According to PBEsol on r²SCAN geometries, Au replacing Nb at the peak of the γ-surface path for a 1/2[1-11] displacement on (110) in cubic niobium (Im-3m) (remark: not checked against measurements) has a segregation energy at the site closest to the fault plane (negative = bound) of 0.208 eV and a minimum segregation energy among sites near the fault, negative if attractive of 0.078 eV.
According to HSE06, Re on Zr's site in monoclinic ZrO2 (P21/c) (net spin 1 μB at charge -2 and 0 μB at charge -3) (remark: one charge is never the lowest (negative U); the spin is unsure; such energies were too low in their lab check) has a vertical defect-to-conduction-band transition energy, initial charge -3 of 1.47 eV.
According to transition-state theory on r²SCAN+rVV10, MoO2Cl2 adsorbed on a full inhibitor layer of butanoic acid (bound by nPrCOOH + OH* → C4H7O2* + H2O; 3.4 per nm²), less one molecule per cell, on amorphous SiO2 with 4.1 OH per nm² (1.45 nm² cell) (remark: not checked against measurements; one patch of a glass that a learned potential made; the slab has a lower form; with estimated vibrations) has an Arrhenius activation energy Ea,des for desorption of the intact molecule, T = 400 °C of 0.75 eV, a log10 of the desorption prefactor of the molecularly adsorbed species in s⁻¹ at 400 °C of 18.0, a log10 k_des (k_des in s⁻¹) for desorption of the intact molecule at 250 °C of 10.7 and a log10 k_des (k_des in s⁻¹) for desorption of the intact molecule at 400 °C of 12.3.
According to r²SCAN+rVV10, the reaction ZnEt2 → ZnEt* + Et* (dissociative adsorption) on bare TiN(100) (1.16 nm² cell) (remark: this method missed its lab check on barriers) has an Ea from the adsorbed state of 0.67 eV, an ETS relative to separated reactants of -0.61 eV, an Ea,rev of 0.11 eV and an overall energy barrier (largest rise from any state to a later one) of 0.67 eV.
According to PBEsol (partly with r²SCAN force constants) + T-matrix and Boltzmann transport, Mg_Zn in rhombohedral indium gallium zinc oxide (R3m) (ordered crystal model, 1E20/cm3 uncharged defects, 300 K, relaxation-time approx.) (remark: the same calculation in r2SCAN missed its lab check; the real, disordered material conducts heat much less well) has a phonon frequency at 50% cumulative lattice thermal conductivity of 1.6 THz and a phonon mean free path Λ corresponding to a normalized cumulative thermal conductivity of 50% of 220 nm.
At the harmonic transition-state theory on optB88-vdW//rev-vdW-DF2 level, the reaction Al(CH3CH(CH2)CH3)* → Al* + CH3CH(CH2)CH3* on Al-terminated Al3Ta(110) (remark: the same calculation in rev-vdW-DF2 missed its lab check on barriers) shows a log10 k_fwd (s⁻¹) at 200 °C of 6.1, a log10 k_fwd (s⁻¹) at 300 °C of 7.3, a log10 k_fwd (s⁻¹) at 400 °C of 8.1 and a common logarithm of the rate constant of the back reaction in s⁻¹ per site, at 300 °C and unit coverages of 6.4.
At the r²SCAN with semicore states level, a Ga atom (bonded to 5 O at 1.84 to 2.09 Å) in amorphous indium gallium zinc oxide with an atomic ratio of In:Ga:Zn = 1:2:1 (undefected host, quenched structure no. 1) (remark: such values missed their lab check; a learned potential made the glass) shows a C_Q(⁷¹Ga) of -12.1 MHz.
According to DD-r²SCAN + one-dimensional multiphonon theory with HSE06 coupling, Si on N's site in wurtzite GaN (P63mc) (net spin 0 μB at charge +5 and 1 μB at charge +4) (remark: it has rearranged away from the named sites; one charge is never the lowest (negative U); the same atoms are lower as another defect; an unsure charge correction; the carrier changes its orbital on the way; the repulsion is overstated; such values missed their lab check badly, and real capture can be far faster) has a direct NMP hole capture cross section, 300 K, charge state +4 of 4.7e-22 cm².
According to scalar-relativistic LDA, an isolated system of one neutral scandium atom and one neutral iron atom (lowest-energy electronic solution found, vs. two non-interacting atoms) (remark: not checked against measurements) has a V(r = 0.5 Å) of 1014.8 eV, a V(r = 0.6 Å) of 523.2 eV, a V(r = 0.7 Å) of 276.0 eV, a V(r = 0.8 Å) of 151.5 eV, a V(r = 0.9 Å) of 85.41 eV and a V(r = 1 Å) of 47.84 eV.
At the optB88-vdW//PBE0-D3(BJ) level, the gas-phase reaction CH3C(CH3)O → CH3C(CH2)O + H (remark: not checked against measurements) shows an enthalpy change for the reaction at 298 K of 391.5 kJ mol⁻¹.
At the PBEsol level, the step running along the [1-10] direction on the (110) facet of cubic ruthenium aluminide (Pm-3m) (stepped (5 5 -1) surface, terraces 14.9 Å across, non-reconstructed one-layer step, edge termination of second-lowest PBEsol formation energy with chemical potentials halfway between their limits, most undercoordinated atom Ru (7 neighbors), depleted in Al by 0.5 atoms per repeat length relative to bulk and terraces) (remark: rough, as it depends on the slab's thickness; such dipoles came out smaller than the few measured ones) shows a step dipole moment per repeat unit (positive when it reduces the work function) of -0.018 D.
At the r²SCAN-D4//ωB97X-D3(BJ) level, the gas-phase dissociation isoprene → CH3C(CH2)CCH2 + H (parent molecule: 2-methyl-1,3-butadiene) (remark: not checked against measurements) shows a dissociation energy at 0 K of 3.99 eV.
According to CCSD(T)//ωB97X-D3(BJ), the gas-phase dissociative electron attachment e⁻ + Al(iBu)Cl2 → AlCl2 + iBu⁻ (remark: not checked against measurements) has a thermochemical threshold at 0 K of 3.34 eV.
According to scalar-relativistic ωB97M-V, an isolated pair of neutral Be and Y atoms (lowest electronic state found, classical scattering by the repulsive part of the potential, by centre-of-mass energy) (remark: not checked against measurements) has a diffusion cross section at 100 eV of 2.35 Å², a diffusion cross section at 300 eV of 1.22 Å², a diffusion cross section at 1000 eV of 0.522 Å² and a diffusion cross section at 3000 eV of 0.204 Å².
According to RPBE-D3(0) on r²SCAN+rVV10 geometries, an individual O atom on a defect-free, free-standing trigonal prismatic (1H) MoS2 monolayer (remark: r2SCAN+rVV10 missed the one such barrier measured; bonds of the sheet break open; partly strain, at r2SCAN+rVV10's lattice constant) has a permeation barrier across the sheet relative to the landing site of 3.63 eV, an ETS for permeation (relative to the free atom) of 0.23 eV and an energy relative to ½ O2 (at the transition state for passing through) of 3.11 eV.
At the RPBE + defect scattering theory level, Al on Pt's site in PtAl2 (Fm-3m) (remark: not checked against measurements; spin-orbit coupling would change it) shows a dρ_0/dc (c → 0) of 3.93 μΩ cm per at.%.
At the r²SCAN+rVV10 level, the reaction Zr-O + H2O → Zr-OH + H-O of one molecule with one Zr-O bond in a-ZrSiO4 (attack on Zr bonded to 7 O, cleaving one typical 2.12 Å bond to O that links 3 Zr, at 109° and 132° to that bond) (remark: a learned potential made the glass; other bonds change too; includes a lasting rearrangement of the glass) shows a ZPVE contribution to the reactant-complex energy (w.r.t. the infinitely separated molecule and glass) of 0.12 eV.
According to r²SCAN on r²SCAN+rVV10 geometries, an O atom (bonded to 3 Ir of the surface; accepting an H bond from O) of reacted H2O2 (split into H2O (on Ir) and O (on Ir)) on clean Ir(111) (surface coverage 0.98 nm⁻²) (remark: other products may be lower) has an O Bader charge (ground state) of -0.82 e, a Q_Bader of O (final state, incl. core-hole charge) of -0.65 e and an increase in the adsorbate's Bader electron population with the core hole (an overestimate of the charge transfer) of 0.83.
At the RPBE//rev-vdW-DF2 level, the surface step CCHCHCHCHO* + O* → CCHCHCHCO* + OH* on the (111) face of nickel (remark: not checked against measurements) shows a ΔE_rxn (species adsorbed separately) of -0.12 eV.
At the r²SCAN level, Zn/Ti co-doped zinc-blende AlN (25% Zn and 25% Ti, as fractions of cation sites) (stress-free, Al24Zn12Ti12N48 SQS supercell, one configuration) (remark: not checked against measurements) shows a cell length a of 4.479 Å.
According to ωB97M-V//ωB97X-D3(BJ), the gas-phase reaction RhF(OH)⁻ → RhF + OH⁻ (remark: not checked against measurements) has a ΔE of dissociation at 0 K of 3.79 eV.
At the PBE0-D3(BJ)/SMD//B3LYP-D4 level, the aqueous cleavage of the Hf-O bond of Hf(OH)3-OAl(OH)2(H2O) (a cluster model of doped or mixed HfO2) by H3PO4 (3 further explicit waters, etchant at 1 mol/L, an alternative to the lowest path found, a path on which the metal first binds the new group) (remark: this method missed its lab check; the metal has fewer neighbors than in many solids, so may react far more easily than its film; the metal may hold too few waters; ωB97M-V's barriers on metals are below measured ones; forms with a further bridge, which can be much lower, were left out) shows an activation free energy at 25 °C (largest rise from the reactants or any earlier minimum) of 52.1 kJ mol⁻¹.
According to ωB97X-D3(BJ), gaseous W(CO)4(SMe2)⁻ (doublet, anion of: tetracarbonyl(dimethyl sulfide)tungsten) has a maximum Hirshfeld spin on an individual carbonyl ligand of 0.28 and a Hirshfeld spin population on the dimethyl sulfide ligand of 0.07.
According to HSE06, a-Ga-Zn-O (Ga:Zn = 1:1) containing an H_i defect (N = 162 atoms, sample 3, EF − E_CBM = 0, with respect to ½H2) (remark: a learned potential made the glass; not checked against measurements; includes a lasting rearrangement of the glass) has a formation energy of the charge -1 defect at its most stable site as an OH group with two electrons trapped alongside of -0.25 eV.